Calculated properties

clean Mo(110) compared with amorphous SiO₂ with an OH density of 4.1 nm⁻², initial uptake of MoCl5 after the inhibitor imidazole (100 Pa; a full layer wherever it stays), gas-phase precursor at a pressure of 10 Pa
functional: transition-state theory on r²SCAN+rVV10 (no better than guessing on published processes)
remark: this method missed its lab check on sticking probabilities; first steps on ideal surfaces, not a film's selectivity; one patch of a glass that a learned potential made; the slab has a lower form; this approach missed its lab check on selectivity; uptake on Mo(110) may be too high; uptake on SiO2 may be too low
log10 uptake rate on Mo(110) minus log10 uptake rate on SiO₂ at 250 °C: 1.0
log10 uptake rate on Mo(110) minus log10 uptake rate on SiO₂ at 400 °C: 1.8
log10 uptake rate on Mo(110) minus log10 uptake rate on SiO₂ at 550 °C: 2.2

vacuum-separated ZrO₂ (111) slab containing 2 cation planes and constructed from the non-centrosymmetric orthorhombic structure (space group Pca2_1), c is the polar axis, 4 O per 46 Å² exchanged for F on each surface (2 F per O), faces assigned from the as-cleaved polarization
functional: PBEsol on r²SCAN+rVV10 geometries
remark: not checked against measurements; the film left that phase as it relaxed, and what it became depends on the search; the phase may yet survive in DFT
slab excess energy over the bulk crystal and isolated HF and H₂O at 0 K, divided by the combined area of both faces: -0.976 J m-2
energy measured from bulk monoclinic (P21/c) and reservoirs of free HF and H₂O at 0 K: -644.4 meV per cation
ΔE_rxn per O exchanged for 2 F (clean-slab reference, HF consumed, H₂O formed, negative if favored): -1.533 eV
electron potential energy in vacuum outside the positive polar surface minus that outside the negative one: 0.39 eV

clean Ru(0001), reaction Ru(cymene)(chd) → C16H21Ru* + H* (by C-H scission; Ru(cymene)(chd) = (1,3-cyclohexadiene)(p-cymene)ruthenium) at a full inhibitor layer of acetic acid (bound by AcOH → C2H3O2* + ½ H2; 7.6 per nm²), 1.57 nm² supercell
functional: rev-vdW-DF2//r²SCAN+rVV10
remark: not checked against measurements; from a constrained structure, not a true saddle; the inhibitors move aside, over an unknown barrier
E_TS relative to the separated reactants: 4.38 eV
E_a from the adsorbed state: 4.86 eV
ΔE_TS = E_TS(with inhibitor) − E_TS(without inhibitor), best site on each surface: 6.21 eV

electron-impact ion-pair formation from gas-phase B(CF₃) giving B⁺ + CF₃⁻
functional: B2GP-PLYP-D3(BJ)//ωB97X-D3(BJ)
remark: not checked against measurements
thermochemical threshold at 0 K: 10.03 eV

reaction CCl₂BrI(g) + e⁻ → CCl₂I⁺(g) + Br⁻(g) + e⁻
functional: r²SCAN-D4//ωB97X-D3(BJ)
remark: not checked against measurements
thermochemical threshold at 0 K: 6.52 eV

N(CH₃)₂ adlayer on the Si-terminated NbSi₂ (101̄2) facet, surface cell area 1.53 nm²
functional: RPBE//rev-vdW-DF2
remark: not checked against measurements
mean energy of formation per adspecies at a surface density of 0.7 nm⁻², relative to CH₄(g), NH₃(g) and H₂(g): 1.75 eV
mean energy of formation per adspecies at a surface density of 2.0 nm⁻², relative to CH₄(g), NH₃(g) and H₂(g): 1.81 eV
mean energy of formation per adspecies at a surface density of 3.3 nm⁻², relative to CH₄(g), NH₃(g) and H₂(g): 2.08 eV
mean energy of formation per adspecies at a surface density of 3.9 nm⁻², relative to CH₄(g), NH₃(g) and H₂(g): 2.18 eV

bixbyite indium(III) oxide, O vacancy neighboring C replacing O, charge +1, spin 1/2, about C1 symmetry, nucleus: In with 1 C at 2.11 Å and 4 O at 2.11 to 2.26 Å, 2.11 Å from the atom with the most spin
functional: DD-PBE0 on HSE06 geometries
remark: this charge is never the stable one; the isotropic part lacks core polarization
Fermi contact hyperfine parameter a of ¹¹⁵In: -317 MHz
axial hyperfine parameter b for indium-115 (with A∥ = a + 2b): 4.68 MHz

β-Si₃N₄ (0001) facet functionalized with NH₂ at 6.0/nm² and NH at 6.0/nm²
functional: r²SCAN ΔSCF on r²SCAN+rVV10 geometries
remark: its lab check passed, but had no case like this
silicon 2p3/2 ionisation energy (interior line, approx. 4 Å below the surface, relative to vacuum, calibrated against a single measured line): 104.67 eV
nitrogen 1s ionisation energy (interior line, approx. 4 Å below the surface, relative to vacuum, calibrated against a single measured line): 400.42 eV

c-silicon, Zn substitutional neighboring a C substitutional, charge 0, C3v symmetry, local vibrational mode: the highest of 2, 2-fold degenerate
functional: HSE06 at r²SCAN's lattice
remark: another spin is lower in r2SCAN
harmonic vibrational frequency (64-site supercell, single k-point): 665 cm-1

amorphous indium gallium zinc oxide with an atomic ratio of In:Ga:Zn = 1:1:2, In atom (bonded to 4 O; 3.56 Å from the defect) at interstitial H (charge +1; as a hydroxyl; nearest metals Ga at 2.4 Å, Zn at 2.5 Å, Ga at 3.2 Å, In at 3.3 Å and In at 3.6 Å)
functional: r2SCAN
remark: such values missed their lab check, which had only other elements; a learned potential made the glass
indium-115 quadrupolar coupling C_Q: 140 MHz
EFG tensor asymmetry: 0.32

bond-switch-generated a-SiO₂ of normal density, reaction Si-O + H2O → Si-OH + H-O of one molecule with one Si-O bond, single site picked for low TS energy, d(Si–O) = 1.62 Å, attacked Si coordination 4 O, leaving O coordination 2 Si, ∠Si–O–Si = 122°, results for the product
functional: r²SCAN+rVV10
remark: the glass is a bond-switching model; the attacked bond doesn't fully break
Bader charge on the attacked Si atom: 3.26 e
partial charge (Bader) on the leaving O: -1.54 e
AIM charge on the oxygen atom from the reactant molecule: -1.45 e
AIM charge on the hydrogen atom being transferred: 0.71 e

amorphous In-Ga-Zn oxide (In:Ga:Zn = 1:3:6), O atom (of a hydroxyl; neighbours Ga at 1.91 Å (which has 5 O), In at 2.23 Å (6 O), Zn at 2.24 Å (6 O); H at 0.994 Å; 0.99 Å from the defect) at interstitial H (charge +1; as a hydroxyl; nearest metals Ga at 2.3 Å, Zn at 2.5 Å, In at 2.6 Å, In at 2.9 Å and Ga at 2.9 Å)
functional: LAK with a full core hole on r²SCAN geometries
remark: such values missed their lab check; a learned potential made the glass
O K-edge onset energy relative to that of the same atom in the defect-free cell: 2.07 eV
change in oxygen K-edge X-ray absorption centroid energy from that of the same atom without the defect: 1.20 eV

Mo(N(CH3)2)4 adsorbed on Si-terminated tetragonal MoSi2(112) precovered with 3.6 N(CH3)2 per nm², 1.65 nm² cell
functional: optB88-vdW//rev-vdW-DF2
remark: the same calculation in rev-vdW-DF2 missed its lab check on clean surfaces; an adsorbed state may be short-lived; it binds differently on the clean surface
adsorption energy difference from the bare surface (positive if weaker): 0.87 eV

interstitial H in amorphous In-Ga oxide (In:Ga = 1:1)
functional: r2SCAN
remark: a learned potential made the glass; not checked against measurements; in r2SCAN it would probably ionise first at some sites
standard deviation over sites of the lowest single-hop migration barrier for H moving between metal atoms, charge state -1: 0.27 eV

β-Ga2O3 (space group C2/m), Co on Ga's site, charge +1, spin 1/2, on the Ga site with 6 O at a mean 2.00 Å, about Cs symmetry
functional: DD-PBE0 on HSE06 geometries
total spin population on the Co atoms: 1.09 electrons
total spin population on the Ga atoms: 0.01 electrons
total spin population on the O atoms: -0.10 electrons

SiH₃F* → SiH₂F* + H* on W(110)
functional: RPBE//rev-vdW-DF2
remark: not checked against measurements
reaction energy with each species adsorbed separately: -0.35 eV